Computed values

Sr3TiVO7 in I4mm by r²SCAN+U -> total magnetic moment per atom 0.00 μB/atom
SrBiMnFeO6 in #146 by r²SCAN+U -> total magnetic moment per atom 0.80 μB/atom
cementite-type Cr3C by r2SCAN -> total magnetic moment per atom 0.01 μB/atom
Ba6PtRu2O12Cl2 in #164 by r2SCAN -> total magnetic moment per atom 0.00 μB/atom
Gd2NiO4 in #139 by r²SCAN+U -> total magnetic moment per atom 0.00 μB/atom
CdCrF6 in #148 by r²SCAN+U -> total magnetic moment per atom 0.25 μB/atom
FeMo3S4 in #2 by r2SCAN -> total magnetic moment per atom 0.00 μB/atom
LaMnSbO6 in #149 by r²SCAN+U -> total magnetic moment per atom 0.00 μB/atom
Cs2Cu3IrF12 in #166 by r2SCAN -> total magnetic moment per atom 0.11 μB/atom
Y2C (yttrium hypocarbide) in #227 by r2SCAN -> total magnetic moment per atom 0.16 μB/atom
CaMgNiF6 in #163 by r²SCAN+U -> total magnetic moment per atom 0.22 μB/atom
Ag2CoAlF7 in #2 by r²SCAN+U -> total magnetic moment per atom 0.00 μB/atom
NiIn2S4 (nickel thioindate) in #74 by r2SCAN -> total magnetic moment per atom 0.00 μB/atom
La8Cu3O16 in #1 by r2SCAN -> total magnetic moment per atom 0.00 μB/atom